First-principles data

Within ωB97M-V/SMD//B3LYP-D4 with 12 explicit outer waters plus a DLPNO-CCSD(T) correction found without them, the aqueous equilibrium [Bi(NH3)3(H2O)3]³⁺ + NH3 + H2O ⇌ [Bi(NH3)4(H2O)4]³⁺ (remark: the same calculation in ωB97M-V/SMD missed its lab check; the method's mean absolute error on like measurements is 2.3 log units) is found to have a log10 K_assoc at T = 25 °C of 5.2.
the complexation equilibrium [Fe(H2O)6]²⁺ + C2H6O7P2²⁻ ⇌ [Fe(C2H6O7P2)(H2O)4] + 2 H2O in water (ligand, in any protonation state: 1-hydroxyethane-1,1-diphosphonate) was studied in PBE0-D3(BJ)/SMD//B3LYP-D4 with no outer waters (remark: the same calculation in ωB97M-V/SMD missed its lab check; the method's mean absolute error on like measurements is 8.8 log units), where its log10 K_assoc at T = 25 °C equals 15.1.
the reaction [Hg(H2O)6]²⁺ + C2H3N3 ⇌ [Hg(C2H3N3)(H2O)5]²⁺ + H2O in aqueous solution (ligand, in any protonation state: 1,2,4-triazole) was studied in ωB97M-V/C-PCM//B3LYP-D4 with no outer waters (remark: the same calculation in ωB97M-V/SMD missed its lab check), where its log10 K_assoc at T = 25 °C equals 5.6.
Within ωB97M-V/SMD//B3LYP-D4 with 12 explicit outer waters, the aqueous equilibrium [VF6]⁻ + F⁻ ⇌ [VF7]²⁻ (remark: this method missed its lab check; the method's mean absolute error on like measurements is 1.8 log units) is found to have a log10 K_assoc at T = 25 °C of -12.8 and a standard molar Gibbs energy of reaction at 25 °C of 73.0 kJ/mol.
Within PBE0-D3(BJ)/SMD//B3LYP-D4 with no outer waters, the aqueous equilibrium [Pd(H2O)4]²⁺ + C3H4N2 ⇌ [Pd(C3H4N2)(H2O)3]²⁺ + H2O (ligand, in any protonation state: imidazole) (remark: the same calculation in ωB97M-V/SMD missed its lab check; the method's mean absolute error on like measurements is 8.8 log units) is found to have a log10 K_assoc at T = 25 °C of 14.2.
the formation of [Y(C2H3O2)(H2O)6]²⁺ and 2 H2O from [Y(H2O)8]³⁺ and C2H3O2⁻ in aqueous solution (ligand, in any protonation state: acetate) was studied in PBE0-D3(BJ)/SMD//B3LYP-D4 with no outer waters (remark: the same calculation in ωB97M-V/SMD missed its lab check; the method's mean absolute error on like measurements is 8.8 log units), where its log10 K_assoc at T = 25 °C equals 7.9.
Within ωB97M-V/SMD//B3LYP-D4 with 12 explicit outer waters, the aqueous equilibrium [Mo(H2O)6]³⁺ + Cl⁻ ⇌ [MoCl(H2O)5]²⁺ + H2O (remark: this method missed its lab check; the method's mean absolute error on like measurements is 1.8 log units) is found to have a log10 K_assoc at T = 25 °C of 2.4 and a standard molar Gibbs energy of reaction at 25 °C of -13.5 kJ/mol.
the reaction [Ni(NH3)2(H2O)4]²⁺ + NH3 ⇌ [Ni(NH3)3(H2O)3]²⁺ + H2O in aqueous solution was studied in ωB97M-V/SMD//B3LYP-D4 with 12 explicit outer waters (remark: this method missed its lab check; the method's mean absolute error on like measurements is 1.8 log units), where its log10 K_assoc at T = 25 °C equals 2.8 and its standard molar Gibbs energy of reaction at 25 °C equals -16.2 kJ/mol.
Within PBE0-D3(BJ)/SMD//B3LYP-D4 with 12 explicit outer waters, the reaction [Al(H2O)6]³⁺ + C5H8NO2⁻ ⇌ [Al(C5H9NO2)(OH)(H2O)4]²⁺ + H2O in aqueous solution (ligand, in any protonation state: L-prolinate) (remark: the same calculation in ωB97M-V/SMD missed its lab check; the method's mean absolute error on like measurements is 2.2 log units) is found to have a log10 K_assoc at T = 25 °C of 7.9.
Within ωB97M-V/SMD//B3LYP-D4 with no outer waters, the reaction of [Cu(H2O)4]⁺ with CH2N5⁻ in water yielding dissolved [Cu(CH2N5)(H2O)] plus 3 H2O (ligand, in any protonation state: 5-aminotetrazolate) (remark: this method missed its lab check; the method's mean absolute error on like measurements is 8.1 log units) is found to have a log10 K_assoc at T = 25 °C of 9.9 and a standard molar Gibbs energy of reaction at 25 °C of -56.4 kJ/mol.
the aqueous equilibrium [Co(NH2OH)(H2O)5]²⁺ + NH2OH ⇌ [Co(NH2OH)2(H2O)4]²⁺ + H2O (ligand, in any protonation state: hydroxylamine) was studied in ωB97M-V/C-PCM//B3LYP-D4 with no outer waters (remark: the same calculation in ωB97M-V/SMD missed its lab check), where its log10 K_assoc at T = 25 °C equals 2.7.
the reaction of [Ru(NH3)3(H2O)3]³⁺ with NH3 in water to yield [Ru(NH3)4(H2O)2]³⁺ and H2O was studied in ωB97M-V/SMD//B3LYP-D4 with no outer waters (remark: this method missed its lab check; the method's mean absolute error on like measurements is 8.1 log units), where its log10 K_assoc at T = 25 °C equals 9.7 and its standard molar Gibbs energy of reaction at 25 °C equals -55.2 kJ/mol.